Simulation summary

When a Zn atom (bonded to 4 O; 2.41 Å from the defect) at interstitial H (charge -1; as a hydroxyl; nearest metals Ga at 2.3 Å, Zn at 2.4 Å, Ga at 2.6 Å, Ga at 3.1 Å and Zn at 3.2 Å) in a-Ga-Zn-O (cation ratio Ga:Zn = 5:1) is calculated with LAK on r²SCAN geometries (remark: such values missed their lab check; a learned potential made the glass; metals trap two of the electrons), the nuclear quadrupole coupling constant C_Q of ⁶⁷Zn is 26.9 MHz.

When the reaction O-ZrCl3* + H2O → O-ZrCl2(OH)* + HCl (co-reactant's ligand exchange; following O-H* + ZrCl4 → O-ZrCl3* + HCl; the grafted Zr is bonded to one O and two OH of the surface) on hydroxyl-terminated hexagonal La2O3(0001) with a surface OH density of 10.0 nm⁻² (A = 1.20 nm² per surface cell) is calculated with transition-state theory on ωB97M-V//r²SCAN+rVV10 (remark: r2SCAN+rVV10 missed its lab check on barriers; the barrier may be largely the molecule's release from another site; the products lie above the transition state), the lg(r/s⁻¹) per free surface site, gas → TS, 1 Torr, 200 °C is 2.1, the lg(r/s⁻¹) per free surface site, gas → TS, 1 Torr, 300 °C is 2.4, the lg(r/s⁻¹) per free surface site, gas → TS, 1 Torr, 400 °C is 2.5, the log10 of the rate constant in s⁻¹ from the adsorbed state at 100 °C is 1.4, the log10 of the rate constant in s⁻¹ from the adsorbed state at 200 °C is 4.1 and the log10 of the rate constant in s⁻¹ from the adsorbed state at 300 °C is 5.9.